Computed values

formula, system, method, remark, result
reaction chd* → cyclo[CH2CHCHCHCHCH]* + H* on Ru(0001) precovered with 1.3 dmbd per nm², "1.59 nm² cell, chd: 1,3-cyclohexadiene, dmbd: 2,3-dimethylbutadiene", harmonic transition-state theory on RPBE//rev-vdW-DF2, "may be too fast, as any rise to the separated fragments isn't counted", "200 °C forward rate constant, log10(k/s⁻¹) 12.3; 300 °C forward rate constant, log10(k/s⁻¹) 12.4; 400 °C forward rate constant, log10(k/s⁻¹) 12.5"
reaction MoO(Cp)* → Mo(Cp)* + O* on Mo(321), -, harmonic transition-state theory on optB88-vdW//rev-vdW-DF2, "the same calculation in rev-vdW-DF2 missed its lab check on barriers; an adsorbate's ring lies on the surface, and has nearly left its metal", "200 °C forward rate constant, log10(k/s⁻¹) 7.9; 300 °C forward rate constant, log10(k/s⁻¹) 8.8; 400 °C forward rate constant, log10(k/s⁻¹) 9.4"
the reaction Rh(CH2CHCH2)(CO)2* → Rh(CO)2* + CH2CHCH2* on Rh(211) precovered with 7.5 CO per nm², 1.07 nm² cell, harmonic transition-state theory on r2SCAN+rVV10//rev-vdW-DF2, "the same calculation in rev-vdW-DF2 missed its lab check on clean surfaces' barriers; the layer rearranges into a higher form than its reference, and a lower one may exist; the slab's lower magnetic state isn't used; may be too fast, as any rise to the separated fragments isn't counted", "200 °C forward rate constant, log10(k/s⁻¹) 4.8; 300 °C forward rate constant, log10(k/s⁻¹) 6.3; 400 °C forward rate constant, log10(k/s⁻¹) 7.3; log10 of the unblocked reaction probability per gas-surface encounter at 300 °C (no blocking by the layer) 0.0"
the reaction IrO(MeCp)* → IrO* + (MeCp)* on Ir(211), -, harmonic transition-state theory on r2SCAN+rVV10//rev-vdW-DF2, "the same calculation in rev-vdW-DF2 missed its lab check on barriers; an adsorbate's ring lies on the surface, and has nearly left its metal", "200 °C forward rate constant, log10(k/s⁻¹) 11.1; 300 °C forward rate constant, log10(k/s⁻¹) 11.4; 400 °C forward rate constant, log10(k/s⁻¹) 11.6"
the reaction Ni(tmeda)Cl2* → NiCl2* + tmeda* on Ni/Si-terminated NiSi(111) precovered with 5.2 Cl per nm², "1.54 nm² cell, tmeda: tetramethylethylenediamine", harmonic transition-state theory on rev-vdW-DF2, "this method missed its lab check on clean surfaces' barriers; the layer rearranges into a higher form than its reference, and a lower one may exist; the search may have missed a lower arrangement of the layer; the path may rise further; only an estimate, as no saddle converged; may be too fast, as any rise to the separated fragments isn't counted", "200 °C forward rate constant, log10(k/s⁻¹) 10.5; 300 °C forward rate constant, log10(k/s⁻¹) 10.8; 400 °C forward rate constant, log10(k/s⁻¹) 10.9"
the reaction Al(CH3)2F* → Al(CH3)F* + CH3* on Al-terminated Ni2Al3(10-11), -, harmonic transition-state theory on optB88-vdW//rev-vdW-DF2, the same calculation in rev-vdW-DF2 missed its lab check on barriers, "200 °C forward rate constant, log10(k/s⁻¹) 8.8; 300 °C forward rate constant, log10(k/s⁻¹) 9.4; 400 °C forward rate constant, log10(k/s⁻¹) 9.8; log10 of the reverse rate coefficient in s⁻¹ per surface site at 300 °C, for unit coverages of the reacting species 8.0; log10 of the reaction probability per gas-surface collision at 300 °C 0.0"
"AlH₃* + CuI* → AlH₃I* + Cu* over Al/Cu-terminated η2-CuAl(001), axes labelled so that b < c < a", -, harmonic transition-state theory on RPBE//rev-vdW-DF2, -, "log10 of the forward rate constant in site⁻¹ s⁻¹ at 200 °C and unit coverages 2.6; log10 of the forward rate constant in site⁻¹ s⁻¹ at 300 °C and unit coverages 4.2; log10 of the forward rate constant in site⁻¹ s⁻¹ at 400 °C and unit coverages 5.3; log10 of the reverse rate coefficient in s⁻¹ per surface site at 300 °C, for unit coverages of the reacting species 6.9"
CH₂CN(ads) → CHCN(ads) + H(ads) on Al-terminated NiAl(100), -, harmonic transition-state theory on RPBE//rev-vdW-DF2, -, "200 °C forward rate constant, log10(k/s⁻¹) -1.4; 300 °C forward rate constant, log10(k/s⁻¹) 1.3; 400 °C forward rate constant, log10(k/s⁻¹) 3.2; log10 of the reverse rate coefficient in s⁻¹ per surface site at 300 °C, for unit coverages of the reacting species 1.5"
adsorbed Cu(C₂H₅) → adsorbed Cu(C₂H₄) + adsorbed H on θ-CuAl₂(101) with Al/Cu termination, -, harmonic transition-state theory on rev-vdW-DF2, this method missed its lab check on barriers, "200 °C forward rate constant, log10(k/s⁻¹) 2.9; 300 °C forward rate constant, log10(k/s⁻¹) 4.7; 400 °C forward rate constant, log10(k/s⁻¹) 5.9; log10 of the reverse rate coefficient in s⁻¹ per surface site at 300 °C, for unit coverages of the reacting species 6.5"
CH₃CCC(CH₃)O* → CH₃CCCCH₃* + O* on Co/Si-terminated CoSi₂(110), -, harmonic transition-state theory on rev-vdW-DF2, this method missed its lab check on barriers; the saddle has no imaginary mode on a rigid slab, "200 °C forward rate constant, log10(k/s⁻¹) 4.8; 300 °C forward rate constant, log10(k/s⁻¹) 6.1; 400 °C forward rate constant, log10(k/s⁻¹) 7.0; log10 of the reverse rate coefficient in s⁻¹ per surface site at 300 °C, for unit coverages of the reacting species -1.5; log10 of the reaction probability per gas-surface collision at 300 °C 0.0"